Simulation summary

- Bi<sub>2</sub>HfSr (R-3m, No. 166): DFT-HSE06 bandgap calculated with spin–orbit coupling (SOC) 0.00 eV
- Mo<sub>5</sub>W (Cmmm, No. 65): DFT-r2SCAN bandgap calculated with spin–orbit coupling (SOC) 0.00 eV
- Sn<sub>6</sub>EuNa<sub>8</sub> (P2<sub>1</sub>/m, No. 11): DFT-r2SCAN bandgap calculated with spin–orbit coupling (SOC) 0.00 eV
- Bi<sub>2</sub>SnHg (I-42d, No. 122): r2SCAN+rVV10 bandgap calculated with spin–orbit coupling (SOC) 0.00 eV
- W<sub>2</sub>CsO<sub>6</sub> (I4<sub>1</sub>/amd, No. 141): r2SCAN+U bandgap calculated with spin–orbit coupling (SOC) 0.00 eV
- HgAu<sub>2</sub>K<sub>6</sub>O (C2/m, No. 12): DFT-HSE06 bandgap calculated with spin–orbit coupling (SOC) 0.00 eV
- V6AlSb (Pm-3): DFT-r2SCAN bandgap calculated with spin–orbit coupling (SOC) 0.00 eV
- Sn<sub>2</sub>La<sub>5</sub>Se<sub>2</sub> (Cmce, No. 64): r2SCAN+rVV10 bandgap calculated with spin–orbit coupling (SOC) 0.00 eV
- PtPdY<sub>2</sub> (P4/mmm, No. 123): DFT-r2SCAN bandgap calculated with spin–orbit coupling (SOC) 0.00 eV
- EuSrTe<sub>2</sub> (R-3m, No. 166): r2SCAN+rVV10 bandgap calculated with spin–orbit coupling (SOC) 0.00 eV
- SnAl<sub>3</sub>Ca<sub>4</sub> (Pmm2, No. 25): DFT-r2SCAN bandgap calculated with spin–orbit coupling (SOC) 0.00 eV
- Rh<sub>2</sub>TaTi (P4/mmm, No. 123): DFT-r2SCAN bandgap calculated with spin–orbit coupling (SOC) 0.00 eV
- InCuPtHf (F-43m, No. 216): DFT-r2SCAN bandgap calculated with spin–orbit coupling (SOC) 0.00 eV
- PtTe<sub>5</sub> (Cmmm, No. 65): DFT-HSE06 bandgap calculated with spin–orbit coupling (SOC) 0.00 eV
- Pd<sub>3</sub>IrBa<sub>2</sub>Sb<sub>4</sub> (P-4m2, No. 115): DFT-r2SCAN bandgap calculated with spin–orbit coupling (SOC) 0.00 eV
- hexagonal MnPtGa (P63/mmc): DFT-r2SCAN bandgap calculated with spin–orbit coupling (SOC) 0.00 eV
- LaAuAl4 (Cmcm): DFT-r2SCAN bandgap calculated with spin–orbit coupling (SOC) 0.00 eV
- BiPd<sub>4</sub>La<sub>2</sub>As<sub>3</sub> (P-4m2, No. 115): DFT-r2SCAN bandgap calculated with spin–orbit coupling (SOC) 0.00 eV
- Co<sub>5</sub>Hf<sub>6</sub> (Immm, No. 71): DFT-r2SCAN bandgap calculated with spin–orbit coupling (SOC) 0.00 eV
- In<sub>2</sub>ZnPt<sub>2</sub>PdTi<sub>3</sub> (Amm2, No. 38): DFT-r2SCAN bandgap calculated with spin–orbit coupling (SOC) 0.00 eV
- Ir<sub>3</sub>Ni<sub>3</sub>Zr<sub>2</sub> (Pmmm, No. 47): DFT-r2SCAN bandgap calculated with spin–orbit coupling (SOC) 0.00 eV
- HgSn2As2 (R-3m): DFT-HSE06 bandgap calculated with spin–orbit coupling (SOC) 0.00 eV
- Al<sub>2</sub>Ir<sub>2</sub>Sc (P4/mbm, No. 127): DFT-r2SCAN bandgap calculated with spin–orbit coupling (SOC) 0.00 eV
- PbHgCa (P6<sub>3</sub>/mmc, No. 194): DFT-r2SCAN bandgap calculated with spin–orbit coupling (SOC) 0.00 eV
- LaYPt4 (F-43m): DFT-r2SCAN bandgap calculated with spin–orbit coupling (SOC) 0.00 eV
- Pt<sub>2</sub>NiGe<sub>3</sub> (C2/m, No. 12): DFT-r2SCAN bandgap calculated with spin–orbit coupling (SOC) 0.00 eV
- CoPt4Cu (P4/mmm): DFT-r2SCAN bandgap calculated with spin–orbit coupling (SOC) 0.00 eV
- SnNbZr (I4/mmm, No. 139): DFT-r2SCAN bandgap calculated with spin–orbit coupling (SOC) 0.00 eV
- CuPt<sub>4</sub>Y (F-43m, No. 216): DFT-r2SCAN bandgap calculated with spin–orbit coupling (SOC) 0.00 eV
- CuPt<sub>3</sub>Y<sub>4</sub> (Pmm2, No. 25): DFT-r2SCAN bandgap calculated with spin–orbit coupling (SOC) 0.00 eV
- Mg<sub>2</sub>Ba<sub>3</sub>Sb<sub>4</sub> (C2/m, No. 12): DFT-HSE06 bandgap calculated with spin–orbit coupling (SOC) 0.00 eV
- Pb<sub>4</sub>BaK<sub>2</sub> (C2/c, No. 15): DFT-HSE06 bandgap calculated with spin–orbit coupling (SOC) 0.00 eV